Simulation summary

| formula | space group | case | theory | remark | maximum zone-center phonon frequency (no LO-TO splitting) [cm-1] |
|---|---|---|---|---|---|
| GaAl6BN8 | No. 216 | at 3 GPa | GGA-PBEsol | without LO-TO splitting | 783 |